Within SOGGA, Cu₄Ni₅Co [P4/mmm, tetragonal] is found to have a total magnetic moment per atom of 0.30 Bohr magnetons per atom.
Fe₂LiB₂ [I4/mmm, tetragonal] was studied in DFT-PBEsol, where its total magnetic moment per atom equals 0.00 Bohr magnetons per atom.
Within optB88-vdW, MnSn₂ (manganese distannide) [I4/mcm, tetragonal] (+2.4% biaxial strain in the (110) plane, other dimensions held) is found to have a total magnetic moment per atom of 0.91 Bohr magnetons per atom.
Within PBEsol+SOC, MoInNaF₆ [P312, trigonal] is found to have a total magnetic moment per atom of 0.22 Bohr magnetons per atom.
Within DFT-r2SCAN, MnPd7 [I4/mmm] is found to have a total magnetic moment per atom of 0.00 Bohr magnetons per atom.
Co₂UGe₂ [I4/mmm, tetragonal] (+2.4% biaxial strain in the (001) plane, other dimensions held) was studied in DFT-r2SCAN, where its total magnetic moment per atom equals 0.85 Bohr magnetons per atom.
Within MVS, MgCoMn₂ [F-43m, cubic] (on the lattice of Mn2CoAl) is found to have a total magnetic moment per atom of 1.83 Bohr magnetons per atom.
Ba2NiWO6 [Fm-3m] was studied in DFT-PBEsol, where its total magnetic moment per atom equals 0.20 Bohr magnetons per atom.
Sm₄SbSe₃ [I4/mmm, tetragonal] (-3% biaxial strain in the (001) plane, other dimensions held) was studied in DFT-HSE06 (remark: doubtful: the cells may be in different spin or electronic states, so their differences needn't come from the stated change), where its total magnetic moment per atom equals 2.88 Bohr magnetons per atom.
Within HSE12s, CoIr₃ [I4/mmm, tetragonal] (+1% uniaxial strain along [001]) is found to have a total magnetic moment per atom of 0.72 Bohr magnetons per atom.
Cu₂Ru₂Co₃ [C2/m, monoclinic] (on the lattice of Co3Ni2Cu2) was studied in DFT-HSE06, where its total magnetic moment per atom equals 1.04 Bohr magnetons per atom.
Within DFT (LDA), MoSrF₆ [Fm-3m, cubic] is found to have a total magnetic moment per atom of 0.25 Bohr magnetons per atom.